Relaxed structures from a DFT study of C on P's site at the In core of the 90° Shockley partial in InP (F-43m)

They can include metastable forms and reference structures, such as a clean host or a free molecule. Learned potentials proposed many of the starting structures, and made any amorphous part.

The defect in the dipole's cell (CIn288P287, charge +3), relaxed in r2SCAN:
576
Lattice="20.4103 -20.5032 0.021 22.9027 20.5032 -0.0398 0 0 16.707" pbc="T T T"
P 11.414 -10.67 0.023
In 13.833 -9.79 0.01
P 28.305 -7.262 0.001
P 13.874 -7.206 0.005
In 8.968 -6.368 0.008
In 30.704 -6.423 0.021
P 30.783 -3.859 0.006
P 37.698 -3.925 -0.004
P 8.894 -3.794 0.005
P 3.518 -0.467 0.016
P 19.277 -0.447 0.023
In 21.715 0.44 -0.006
P 36.881 2.936 -0.009
P 22.043 2.985 -0.01
In 24.472 3.865 -0.014
P 17.413 6.435 -0.002
P 24.588 6.419 -0.008
P 31.879 6.358 0.037
In 34.304 7.246 -0.007
In 19.82 7.276 -0.01
In 27.014 7.264 -0.003
P 12.653 9.801 -0.012
P 19.832 9.824 0
P 27.054 9.827 -0.008
In 15.048 10.641 0.03
In 22.232 10.686 -0.012
In 29.475 10.682 0.005
P 22.182 13.244 -0.018
P 29.456 13.253 -0.018
In 17.397 14.032 -0.006
In 24.586 14.092 -0.025
In 19.644 17.495 -0.035
In 31.862 3.778 0.11
P 15.009 13.184 0.086
In 33.188 -3.082 0.286
P 33.937 -0.612 0.899
P 36.011 -0.627 1.739
P 12.706 -3.676 2.016
In 15.22 -2.999 2.033
P 30.044 -0.496 2.001
In 25.365 0.446 1.987
In 40.859 0.448 2.038
P 11.407 3.07 2.049
In 6.762 3.91 2.014
In 9.065 7.294 2.046
In 23.231 17.506 2.045
P 22.864 20.056 2.044
P 17.631 -17.507 2.087
In 20.037 -16.646 2.092
P 19.914 -14.095 2.092
P 27.089 -14.059 2.077
In 15.026 -13.268 2.098
In 22.314 -13.236 2.09
P 15.033 -10.685 2.096
P 22.286 -10.683 2.087
P 29.452 -10.676 2.085
In 31.86 -9.885 2.087
In 10.21 -9.774 2.115
In 17.461 -9.832 2.096
In 24.682 -9.817 2.087
P 31.846 -7.353 2.091
P 17.516 -7.261 2.099
P 24.721 -7.265 2.083
P 10.226 -7.179 2.102
In 19.944 -6.414 2.088
In 27.12 -6.418 2.083
In 12.649 -6.282 2.074
P 20.09 -3.85 2.091
P 27.225 -3.862 2.071
P 5.228 -3.834 2.101
In 36.518 -3.139 2.1
In 7.659 -3.002 2.142
In 22.519 -2.976 2.076
In 29.622 -3.036 2.09
P 7.207 -0.441 2.078
P 15.587 -0.439 2.126
P 22.912 -0.432 2.056
In 4.714 0.436 2.055
In 18.102 0.431 2.111
P 4.41 2.983 2.069
P 18.439 2.972 2.078
P 25.691 2.991 2.058
In 35.544 3.717 2.078
In 20.863 3.847 2.075
In 28.153 3.823 2.069
In 13.795 3.934 2.13
P 35.506 6.316 2.068
P 20.98 6.401 2.082
P 28.234 6.39 2.079
P 13.827 6.458 2.081
In 30.67 7.234 2.129
In 16.237 7.266 2.097
In 23.39 7.273 2.08
P 16.24 9.805 2.113
P 23.428 9.832 2.079
P 30.702 9.819 2.094
In 18.635 10.662 2.091
In 25.842 10.687 2.078
P 18.587 13.213 2.091
P 25.811 13.25 2.068
In 20.974 14.084 2.073
In 28.227 14.102 2.074
P 20.845 16.641 2.054
In 34.228 -6.531 2.221
In 11.497 0.547 2.215
P 33.031 2.884 2.247
P 34.168 -3.995 2.409
In 32.349 0.417 2.645
In 28.819 0.428 4.032
In 37.091 0.428 3.989
In 11.67 -2.615 4.138
C 12.075 -0.388 4.1
P 26.43 -0.44 4.121
P 39.578 -0.437 4.056
In 1.158 0.433 4.149
In 21.717 0.436 4.147
P 36.854 2.971 4.146
In 39.292 3.839 4.128
In 24.481 3.854 4.145
P 24.45 16.647 4.138
In 19.645 17.526 4.131
P 21.241 -17.522 4.177
In 23.627 -16.649 4.179
P 16.276 -14.104 4.179
P 23.508 -14.102 4.179
In 18.694 -13.249 4.179
In 25.891 -13.235 4.175
P 11.418 -10.683 4.193
P 18.677 -10.689 4.177
P 25.856 -10.692 4.175
In 28.249 -9.86 4.174
In 13.83 -9.776 4.175
In 21.089 -9.833 4.175
P 21.14 -7.275 4.17
P 28.25 -7.324 4.174
P 13.86 -7.184 4.161
In 30.662 -6.584 4.185
In 16.308 -6.366 4.176
In 23.545 -6.407 4.169
In 9.043 -6.24 4.192
P 30.641 -4.064 4.163
P 23.684 -3.851 4.16
P 37.71 -3.901 4.201
P 16.404 -3.791 4.175
P 9.115 -3.612 4.185
In 3.95 -3.006 4.179
In 18.879 -2.988 4.166
In 26.089 -2.987 4.156
P 3.589 -0.449 4.164
P 19.247 -0.439 4.195
In 14.293 0.367 4.21
In 7.789 0.681 4.214
P 14.876 2.91 4.163
P 29.348 2.947 4.178
P 22.049 2.982 4.153
P 7.925 3.158 4.169
In 17.28 3.822 4.175
In 10.339 3.976 4.162
P 31.874 6.349 4.24
P 17.385 6.377 4.181
P 24.601 6.416 4.159
P 10.252 6.493 4.152
In 19.79 7.246 4.171
In 34.306 7.229 4.162
In 12.656 7.308 4.171
In 27.026 7.277 4.162
P 12.642 9.836 4.173
P 19.822 9.801 4.174
P 27.078 9.848 4.161
In 15.054 10.625 4.21
In 22.22 10.674 4.168
In 29.501 10.727 4.174
P 22.178 13.233 4.16
P 29.519 13.318 4.156
In 17.398 14.048 4.185
In 24.58 14.087 4.154
In 31.846 3.769 4.329
P 15.029 13.159 4.262
In 32.926 -3.118 4.487
P 32.248 -0.631 5.125
P 30.166 -0.629 5.943
In 11.39 0.531 5.953
P 36.129 -0.499 6.135
In 40.834 0.435 6.144
P 17.527 -7.254 6.247
P 20.096 -3.851 6.24
In 29.582 -3.122 6.236
In 7.655 -3.003 6.231
In 22.521 -2.979 6.245
P 22.903 -0.436 6.226
In 25.325 0.459 6.227
P 11.444 3.048 6.24
P 25.669 3.001 6.242
In 20.875 3.843 6.242
In 28.116 3.852 6.236
P 13.834 6.445 6.247
In 23.398 7.269 6.246
In 25.846 10.681 6.249
P 25.81 13.245 6.24
In 20.979 14.097 6.245
In 28.225 14.095 6.237
P 20.845 16.656 6.222
In 23.233 17.52 6.224
P 22.877 20.072 6.189
P 17.61 -17.516 6.259
In 20.025 -16.66 6.264
P 19.905 -14.105 6.269
P 27.085 -14.043 6.279
In 15.07 -13.225 6.269
In 22.307 -13.247 6.271
P 15.051 -10.656 6.258
P 22.278 -10.692 6.267
P 29.452 -10.661 6.268
In 31.858 -9.86 6.289
In 10.214 -9.778 6.279
In 17.477 -9.817 6.26
In 24.674 -9.826 6.263
P 24.708 -7.276 6.261
P 31.848 -7.326 6.297
P 10.23 -7.183 6.276
In 19.952 -6.409 6.255
In 27.108 -6.444 6.264
In 12.658 -6.29 6.251
P 27.188 -3.893 6.257
P 5.225 -3.841 6.26
P 12.722 -3.686 6.252
In 36.512 -3.045 6.273
In 15.226 -2.931 6.306
P 7.132 -0.451 6.32
P 15.518 -0.374 6.339
In 4.675 0.439 6.281
In 18.015 0.439 6.269
P 4.398 2.987 6.253
P 18.459 2.97 6.252
In 35.639 3.842 6.277
In 6.742 3.929 6.302
In 13.849 3.911 6.252
P 20.989 6.4 6.253
P 28.224 6.412 6.257
P 35.556 6.403 6.252
In 9.063 7.309 6.252
In 16.239 7.266 6.274
In 30.657 7.259 6.303
P 16.244 9.807 6.296
P 23.433 9.829 6.252
P 30.698 9.836 6.267
In 18.64 10.658 6.263
P 18.599 13.206 6.263
In 34.241 -6.519 6.366
P 33.218 2.941 6.428
P 34.194 -3.978 6.483
In 33.846 0.465 6.817
P 10.579 -0.487 8.121
P 26.619 -0.428 8.241
In 29.114 0.438 8.182
In 37.371 0.405 8.167
In 13.836 -9.798 8.348
P 21.137 -7.264 8.348
P 13.884 -7.219 8.318
In 16.329 -6.408 8.34
In 23.545 -6.397 8.349
P 16.483 -3.849 8.33
P 23.688 -3.836 8.337
In 11.297 -2.982 8.289
In 18.927 -2.988 8.334
In 26.096 -2.958 8.336
P 19.312 -0.447 8.284
P 39.764 -0.449 8.278
In 1.15 0.43 8.338
In 21.731 0.443 8.299
P 36.884 2.937 8.344
P 7.943 3.028 8.349
P 22.058 2.988 8.33
P 29.38 2.977 8.304
P 15.008 3.109 8.345
In 10.299 3.935 8.346
In 17.385 3.918 8.349
In 24.481 3.866 8.331
In 39.297 3.852 8.324
P 24.592 6.42 8.341
P 10.265 6.465 8.32
In 34.303 7.244 8.343
In 12.664 7.284 8.34
In 19.838 7.294 8.346
In 27.015 7.263 8.348
P 12.653 9.814 8.342
P 27.051 9.825 8.344
In 22.243 10.7 8.341
P 29.442 13.241 8.337
P 22.191 13.257 8.335
In 17.4 14.036 8.347
In 24.596 14.104 8.33
P 24.473 16.665 8.311
In 19.649 17.498 8.319
P 21.233 -17.523 8.353
In 23.618 -16.651 8.367
P 16.281 -14.091 8.362
P 23.514 -14.097 8.358
In 18.7 -13.24 8.36
In 25.887 -13.191 8.362
P 11.415 -10.672 8.372
P 18.675 -10.678 8.353
P 25.875 -10.647 8.354
In 21.088 -9.825 8.355
In 28.274 -9.801 8.353
P 28.303 -7.253 8.355
In 8.952 -6.395 8.371
In 30.704 -6.419 8.374
P 30.783 -3.856 8.359
P 37.701 -3.921 8.35
P 8.865 -3.829 8.367
In 3.982 -2.994 8.361
P 3.606 -0.442 8.399
In 8.234 0.493 8.428
P 31.878 6.357 8.388
P 17.443 6.454 8.357
P 19.845 9.841 8.353
In 15.05 10.647 8.385
In 29.47 10.673 8.358
P 15.012 13.189 8.44
In 14.543 0.6 8.54
In 31.861 3.777 8.461
In 33.188 -3.08 8.64
P 33.935 -0.61 9.253
In 12.079 0.609 9.875
P 36.01 -0.624 10.092
P 12.762 -3.739 10.31
In 25.376 0.448 10.328
P 17.636 -17.505 10.441
In 20.044 -16.647 10.447
P 19.916 -14.094 10.446
P 27.087 -14.051 10.433
In 15.025 -13.267 10.45
In 22.317 -13.237 10.449
P 15.031 -10.684 10.444
P 22.286 -10.682 10.442
P 29.45 -10.661 10.435
In 31.86 -9.876 10.442
In 17.46 -9.834 10.443
In 24.682 -9.814 10.445
P 17.516 -7.266 10.439
P 24.718 -7.26 10.438
P 31.847 -7.345 10.445
In 19.943 -6.411 10.436
In 27.118 -6.413 10.439
In 12.675 -6.327 10.393
P 27.221 -3.856 10.425
P 20.095 -3.848 10.431
In 15.284 -2.952 10.398
In 22.522 -2.97 10.423
In 29.619 -3.034 10.443
P 15.919 -0.461 10.415
P 30.035 -0.493 10.354
P 22.929 -0.427 10.377
In 18.288 0.434 10.423
In 40.879 0.451 10.386
P 4.398 2.975 10.428
P 11.438 3.045 10.404
P 18.513 2.985 10.427
P 25.696 2.994 10.408
In 35.543 3.717 10.43
In 28.155 3.823 10.421
In 6.742 3.915 10.421
In 20.909 3.864 10.427
In 13.795 3.971 10.396
P 35.505 6.315 10.42
P 21.006 6.417 10.433
P 28.236 6.39 10.431
P 13.848 6.494 10.439
In 9.06 7.31 10.397
In 16.256 7.287 10.443
In 23.409 7.286 10.433
P 23.438 9.844 10.432
P 30.702 9.814 10.446
In 18.645 10.677 10.443
In 25.85 10.696 10.432
P 18.594 13.226 10.445
P 25.817 13.26 10.422
In 20.982 14.094 10.427
In 28.232 14.115 10.429
P 20.853 16.65 10.408
In 23.24 17.514 10.4
P 22.891 20.065 10.391
In 10.212 -9.782 10.468
P 10.234 -7.191 10.454
P 5.238 -3.822 10.46
In 36.518 -3.136 10.453
In 7.657 -2.937 10.488
In 4.816 0.438 10.49
In 30.671 7.23 10.482
P 16.252 9.825 10.467
In 34.229 -6.526 10.575
P 7.283 -0.384 10.603
P 33.028 2.884 10.6
P 34.168 -3.991 10.763
In 32.343 0.417 10.997
P 12.348 -0.433 12.241
In 37.093 0.43 12.339
P 39.58 -0.434 12.397
In 28.811 0.429 12.389
P 21.24 -17.52 12.537
In 23.63 -16.655 12.543
P 16.274 -14.099 12.534
P 23.512 -14.105 12.536
In 18.695 -13.247 12.531
In 25.897 -13.235 12.536
P 11.418 -10.688 12.548
P 18.675 -10.687 12.53
P 25.856 -10.69 12.532
In 28.25 -9.858 12.529
In 13.831 -9.782 12.53
In 21.087 -9.829 12.529
P 21.134 -7.269 12.525
P 28.249 -7.322 12.529
P 13.859 -7.192 12.517
In 30.661 -6.583 12.541
In 16.313 -6.394 12.524
In 23.541 -6.4 12.524
In 9.031 -6.264 12.542
P 30.639 -4.062 12.517
P 16.436 -3.825 12.522
P 23.679 -3.843 12.515
P 9.073 -3.649 12.544
In 3.951 -2.996 12.536
In 18.906 -2.989 12.519
In 26.086 -2.981 12.512
In 11.636 -2.905 12.455
P 19.39 -0.456 12.529
P 3.596 -0.444 12.541
P 26.417 -0.433 12.48
In 1.172 0.436 12.509
In 14.737 0.425 12.462
In 21.816 0.441 12.506
P 29.345 2.947 12.534
P 14.941 2.983 12.456
P 22.079 2.992 12.514
P 36.854 2.973 12.499
P 7.893 3.087 12.507
In 39.292 3.843 12.481
In 17.331 3.854 12.496
In 24.502 3.861 12.504
In 10.255 3.982 12.472
P 17.415 6.404 12.526
P 24.61 6.422 12.515
P 10.259 6.508 12.482
In 34.305 7.226 12.516
In 12.654 7.323 12.514
In 19.814 7.264 12.518
In 27.032 7.278 12.516
P 19.833 9.816 12.526
P 27.078 9.847 12.515
P 12.645 9.851 12.527
In 22.23 10.684 12.52
In 29.5 10.719 12.526
P 22.183 13.241 12.514
P 29.512 13.304 12.509
In 17.402 14.054 12.538
In 24.584 14.093 12.508
P 24.453 16.651 12.493
In 19.647 17.53 12.483
P 37.712 -3.896 12.554
P 31.873 6.347 12.595
In 15.057 10.634 12.561
P 15.032 13.168 12.616
In 31.843 3.768 12.684
In 32.924 -3.117 12.841
In 8.374 0.576 12.758
P 32.243 -0.629 13.478
In 10.898 0.652 14.013
P 30.162 -0.628 14.298
P 36.129 -0.498 14.485
In 40.821 0.436 14.491
P 11.434 3.089 14.535
In 13.804 3.918 14.5
P 22.856 20.069 14.53
P 17.606 -17.515 14.613
In 20.021 -16.657 14.619
P 19.904 -14.102 14.623
P 27.092 -14.061 14.634
In 15.067 -13.22 14.626
In 22.307 -13.245 14.621
P 22.277 -10.689 14.62
P 29.454 -10.669 14.621
P 15.046 -10.649 14.621
In 31.857 -9.862 14.644
In 10.213 -9.785 14.634
In 17.476 -9.821 14.618
In 24.674 -9.825 14.617
P 17.524 -7.258 14.61
P 24.706 -7.273 14.615
P 10.231 -7.192 14.627
In 19.95 -6.41 14.615
In 27.108 -6.445 14.619
In 12.664 -6.318 14.627
P 5.219 -3.853 14.611
P 27.186 -3.893 14.612
P 20.099 -3.849 14.607
P 12.725 -3.721 14.643
In 29.58 -3.123 14.591
In 7.63 -2.959 14.611
In 15.237 -3.01 14.635
In 22.526 -2.975 14.607
In 36.511 -3.045 14.626
P 15.761 -0.468 14.606
P 22.911 -0.432 14.627
In 18.225 0.435 14.596
In 25.332 0.461 14.604
P 4.402 2.983 14.616
P 18.471 2.983 14.599
P 25.672 3.003 14.607
In 35.639 3.842 14.63
In 6.761 3.901 14.607
In 20.891 3.852 14.598
In 28.118 3.853 14.596
P 13.841 6.45 14.585
P 20.993 6.406 14.608
P 28.224 6.412 14.614
P 35.555 6.403 14.607
In 9.067 7.297 14.586
In 16.241 7.273 14.608
In 23.403 7.271 14.602
P 16.246 9.811 14.647
P 23.433 9.829 14.607
P 30.697 9.833 14.622
In 18.642 10.659 14.614
In 25.846 10.679 14.604
P 18.598 13.206 14.617
P 25.809 13.241 14.594
In 20.978 14.096 14.599
In 28.223 14.09 14.591
P 20.841 16.654 14.576
In 23.228 17.518 14.577
P 31.848 -7.327 14.652
In 34.24 -6.518 14.719
P 7.08 -0.45 14.713
In 4.689 0.435 14.663
In 30.658 7.258 14.659
P 34.193 -3.977 14.836
P 33.217 2.941 14.782
In 33.845 0.465 15.17
In 29.117 0.437 16.542
In 37.367 0.404 16.52
P 39.759 -0.451 16.63
P 26.623 -0.43 16.613
P 10.921 -0.323 16.586
In 10.289 3.933 16.624
P 21.229 -17.519 16.709
In 23.618 -16.647 16.71
P 16.279 -14.091 16.716
P 23.513 -14.094 16.711
In 18.698 -13.239 16.714
In 25.892 -13.198 16.703
P 18.673 -10.677 16.712
P 25.877 -10.653 16.707
In 21.087 -9.825 16.708
In 28.277 -9.812 16.706
P 21.137 -7.264 16.706
In 16.327 -6.419 16.707
In 23.546 -6.399 16.704
P 16.478 -3.854 16.698
P 23.689 -3.838 16.698
In 3.969 -3.008 16.704
In 18.925 -2.996 16.7
In 26.098 -2.959 16.694
In 11.314 -2.886 16.669
In 1.091 0.431 16.69
In 8.381 0.448 16.695
In 14.998 0.672 16.673
P 7.959 2.987 16.676
P 29.382 2.977 16.662
P 14.903 3.149 16.674
In 17.358 3.901 16.686
In 39.293 3.853 16.677
P 10.264 6.46 16.673
In 12.663 7.269 16.678
P 24.46 16.651 16.665
